{"formula": "Al7Cu3Ir2Ru2", "sg": "P4mm, #99", "xc": "PET-OMat-S (machine-learned potential)", "formation energy [eV per atom]": -0.58}
{"formula": "MnS3Sn", "sg": "R3, #146", "xc": "MACE-MPA-0 (machine-learned potential)", "formation energy [eV per atom]": -0.44}
{"formula": "B4CoFe2Ni", "sg": "Pm, #6", "case": "(100) biaxial strain, ε = -1.5%", "xc": "GGA-PBEsol", "DOS within ~0.2 eV of E_F [states/eV per atom]": 0.471, "spin polarization P close to the Fermi level [%]": -57.69, "largest local magnetic moment (spin contribution) [μB]": 0.666, "strain energy E_s [meV atom⁻¹]": 5.547, "average of the two in-plane principal stresses (tension taken as positive) [GPa]": -8.047}
{"formula": "AgAu2Sn", "sg": "Pmm2, #25", "xc": "MACE-MPA-0 (machine-learned potential)", "G_VRH [GPa]": 11.03, "Young's modulus (Voigt–Reuss–Hill average) [GPa]": 31.67, "isotropic Poisson ratio (VRH)": 0.435, "polycrystalline longitudinal sound velocity [km s⁻¹]": 2.701, "polycrystalline transverse sound velocity [km s⁻¹]": 0.917, "Θ_D (elastic) [K]": 115.1}